Computed values

[transition-state theory on RPBE//r²SCAN+rVV10] α-cristobalite SiO2(101) with a surface Cl concentration of 4.9 × 10¹⁴ atoms/cm², etch step (*O)2SiCl2 + HCl(g) → (*O)SiCl3 + *OH (HCl breaking the Si-O back bond; once the site has reacted with 1 HCl), A_cell = 1.63 nm² (remark: r2SCAN+rVV10 missed its lab check on barriers): log10 of the rate of crossing the barrier in s⁻¹ (from the gas at 1 Torr, per free site, 25 °C) = -33.2, log10 of the rate of crossing the barrier in s⁻¹ (from the gas at 1 Torr, per free site, 250 °C) = -18.1, log10 of the rate of crossing the barrier in s⁻¹ (from the gas at 1 Torr, per free site, 600 °C) = -10.1
[transition-state theory on HSE06-D3(BJ)//r²SCAN+rVV10 with a CCSD(T) cluster correction] β-Si3N4(0001) with surface group densities of 6.0 nm⁻² for OH and 6.0 nm⁻² for NH, etch step (*N)Si(OH)3 + H2O(g) → *NH + Si(OH)4(g) (H2O breaking the last Si-N back bond, with a neighbouring group of the surface as the proton's relay; once the site has reacted with 2 H2O), A_cell = 1.50 nm² (remark: r2SCAN+rVV10 missed its lab check on barriers; the reference surface relaxed to a lower form; the surface is metastable, as it has a lower form): log10 of the rate of crossing the barrier in s⁻¹ (from the gas at 1 Torr, per free site, 25 °C) = -22.0, log10 of the rate of crossing the barrier in s⁻¹ (from the gas at 1 Torr, per free site, 250 °C) = -12.4, log10 of the rate of crossing the barrier in s⁻¹ (from the gas at 1 Torr, per free site, 600 °C) = -7.2, log10 of the rate constant of crossing the barrier in s⁻¹ (from the adsorbed state, 25 °C) = -19.9, log10 of the rate constant of crossing the barrier in s⁻¹ (from the adsorbed state, 250 °C) = -6.5, log10 of the rate constant of crossing the barrier in s⁻¹ (from the adsorbed state, 600 °C) = 0.6
[transition-state theory on RPBE//r²SCAN+rVV10] hydrogen-terminated silicon (111) with one Si-H bond per top-layer atom, etch step (*Si)3SiH + NF2(g) → (*Si)3Si• + NHF2(g) (NF2• taking H), A_cell = 1.15 nm² (remark: r2SCAN+rVV10 missed its lab check on barriers; semilocal DFT tends to lower or remove radicals' barriers): log10 of the rate of crossing the barrier in s⁻¹ (from the gas at 1 Torr, per free site, 25 °C) = -6.2, log10 of the rate of crossing the barrier in s⁻¹ (from the gas at 1 Torr, per free site, 250 °C) = -2.4, log10 of the rate of crossing the barrier in s⁻¹ (from the gas at 1 Torr, per free site, 600 °C) = -0.2
[transition-state theory on rev-vdW-DF2//r²SCAN+rVV10] Ge(100)-(2×1), with one I on each dimer atom, etch step (*Ge)2(*GeI)GeI + HF(g) → (*Ge)2(*GeI)GeF + HI(g) (HF replacing I), 1.28 nm² cell (remark: r2SCAN+rVV10 missed its lab check on barriers): log10 of the rate of crossing the barrier in s⁻¹ (from the gas at 1 Torr, per free site, 25 °C) = -10.5, log10 of the rate of crossing the barrier in s⁻¹ (from the gas at 1 Torr, per free site, 250 °C) = -4.7, log10 of the rate of crossing the barrier in s⁻¹ (from the gas at 1 Torr, per free site, 600 °C) = -1.5, log10 of the rate constant of crossing the barrier in s⁻¹ (from the adsorbed state, 25 °C) = -4.3